Computed values

CoCuNi [No. 107] by r2SCAN meta-GGA -> net magnetization 0.82 μ_B/atom